Calculations on a 2D form of MoTe2 (molybdenum(IV) telluride) (+3.6% biaxial strain in its plane) with r2SCAN meta-GGA yield a lowest optical phonon frequency at Γ (imaginary shown as negative) of 113.7 1/cm.

Calculations on Th2Zn [I4/mcm] with PET-OMat-S (machine-learned potential) yield a lowest optical phonon frequency at Γ (imaginary shown as negative) of 44.18 1/cm.

With DFT (PBE), we obtain for NbO [Pm-3m] (+2% biaxial strain in the (001) plane) a lowest optical phonon frequency at Γ (imaginary shown as negative) of 121.8 1/cm.

Calculations on AuCu3-type LaPd3 with DFT (PBEsol) yield a lowest optical phonon frequency at Γ (imaginary shown as negative) of 103.1 1/cm.

With Stillinger-Weber (force field), we obtain for ZnHgS2 [P3m1, No. 156] a lowest optical phonon frequency at Γ (imaginary shown as negative) of 74.52 1/cm.

Calculations on wurtzite copper monochloride [P63mc, No. 186] with PET-OMat-S (machine-learned potential) yield a lowest optical phonon frequency at Γ (imaginary shown as negative) of 33.83 1/cm.

Calculations on LuYOsMg [F-43m, No. 216] with PET-MAD-S 1.6 (machine-learned potential) yield a lowest optical phonon frequency at Γ (imaginary shown as negative) of 94.37 1/cm.

Calculations on GaAlAsSb [P3m1, No. 156] (+2% biaxial strain in the (0001) plane) with PET-OMAD-S (machine-learned potential) yield a lowest optical phonon frequency at Γ (imaginary shown as negative) of 53.72 1/cm.

With PET-OMat-S (machine-learned potential), we obtain for epsilon-titanium(II) hydride [I4/mmm, No. 139] (+1% biaxial strain in the (110) plane, other dimensions held) a lowest optical phonon frequency at Γ (imaginary shown as negative) of 1020 1/cm.

Calculations on Y2Sc3N5 [I4/mmm, No. 139] with MACE-MPA-0 (machine-learned potential) yield a lowest optical phonon frequency at Γ (imaginary shown as negative) of 123.7 1/cm.

Calculations on GeTiCSn [P3m1, No. 156] with PET-OMAD-S (machine-learned potential) yield a lowest optical phonon frequency at Γ (imaginary shown as negative) of 53.97 1/cm.

Calculations on BaGaGeH [P3m1, No. 156] (+4.5% biaxial strain in the (11-20) plane) with WC yield a lowest optical phonon frequency at Γ (imaginary shown as negative) of 83.91 1/cm.

Calculations on hexagonal close-packed elemental magnesium (+1.5% uniaxial strain along [11-20]) with DFT (PBEsol) yield a lowest optical phonon frequency at Γ (imaginary shown as negative) of 124.5 1/cm.

Calculations on Mo6GaAs [Pm-3, No. 200] with PET-OMAD-S (machine-learned potential) yield a lowest optical phonon frequency at Γ (imaginary shown as negative) of 133.6 1/cm.

Calculations on Ba3HfTi2O9 [P4/mmm] with DFT (PBEsol) yield a lowest optical phonon frequency at Γ (imaginary shown as negative) of -256.8 1/cm and a mean high-frequency relative permittivity of 5.986.

Calculations on scrutinyite (plumbic oxide) (-1% biaxial strain in the (100) plane) with DFT (PBEsol) yield a lowest optical phonon frequency at Γ (imaginary shown as negative) of 70.31 1/cm.

With PET-OMAD-S (machine-learned potential), we obtain for SnWO5 [Pmc21, No. 26] a lowest optical phonon frequency at Γ (imaginary shown as negative) of 54.81 1/cm.

Calculations on a sheet of ScBiSe2Te with DFT (PBEsol) yield a lowest optical phonon frequency at Γ (imaginary shown as negative) of 45.12 1/cm.

With DFT (PBE), we obtain for hexagonal zinc monoselenide a lowest optical phonon frequency at Γ (imaginary shown as negative) of 52.65 1/cm.

With MACE-MPA-0 (machine-learned potential), we obtain for RuNi3Si8 [R-3m, No. 166] a lowest optical phonon frequency at Γ (imaginary shown as negative) of 59.01 1/cm.

Calculations on In6SbAs2P3 [P31m, No. 157] (-2% biaxial strain in the (0001) plane) with DFT (PBE) yield a lowest optical phonon frequency at Γ (imaginary shown as negative) of 41.81 1/cm.

Calculations on orthorhombic dicalcium silicide (-3% uniaxial strain along [010]) with SevenNet-0+D3(BJ) (machine-learned potential) yield a lowest optical phonon frequency at Γ (imaginary shown as negative) of 83.32 1/cm.

Calculations on Al2PSb [R3m] with DFT (PBEsol) yield a lowest optical phonon frequency at Γ (imaginary shown as negative) of 69.21 1/cm.

With PET-OMat-S+D3(BJ) (machine-learned potential), we obtain for a 2D form of WSSe (+1% biaxial strain in its plane) a lowest optical phonon frequency at Γ (imaginary shown as negative) of 197.8 1/cm.

Calculations on Ca2AsBr [P-6m2, No. 187] with PET-OMat-S (machine-learned potential) yield a lowest optical phonon frequency at Γ (imaginary shown as negative) of 73.25 1/cm.

Calculations on O3-type sodium thiochromite [R-3m, No. 166] with vdW-DF-cx yield a lowest optical phonon frequency at Γ (imaginary shown as negative) of 166.2 1/cm.

Calculations on InGaAlP3 [Cm, No. 8] with PET-OMat-S+D3(BJ) (machine-learned potential) yield a lowest optical phonon frequency at Γ (imaginary shown as negative) of 74.56 1/cm.

Calculations on Ga4TeSe3 [P3m1] with SevenNet-0+D3(BJ) (machine-learned potential) yield a lowest optical phonon frequency at Γ (imaginary shown as negative) of 18.71 1/cm.

Calculations on Hf4Si3Ge [P2/m, No. 10] with PET-OMat-S (machine-learned potential) yield a lowest optical phonon frequency at Γ (imaginary shown as negative) of -77.58 1/cm.

Calculations on a 2D form of ReSSe with DFT (PBEsol) yield a lowest optical phonon frequency at Γ (imaginary shown as negative) of 152.3 1/cm.

Calculations on Pb2TiSnO6 [P4/mmm] with SevenNet-l3i5 (machine-learned potential) yield a lowest optical phonon frequency at Γ (imaginary shown as negative) of -230.7 1/cm.

Calculations on SnSiGe2 [Pmm2] (at 2 GPa) with PET-MAD-S 1.6 (machine-learned potential) yield a lowest optical phonon frequency at Γ (imaginary shown as negative) of 72.28 1/cm.